Computed values

harmonic transition-state theory on RPBE//rev-vdW-DF2 predicts that MoOCl4* dissociation to MoCl4* + O* on Al/Mo(321) with 5.4 Al atoms/nm² (supercell area of 1.11 nm²) (remark: an adsorbed state may be short-lived; it may split as it lands; may be too fast, as any rise to the separated fragments isn't counted) has a decadic logarithm of the forward rate coefficient in s⁻¹ at 200 °C of 11.0, a decadic logarithm of the forward rate coefficient in s⁻¹ at 300 °C of 11.3 and a decadic logarithm of the forward rate coefficient in s⁻¹ at 400 °C of 11.4.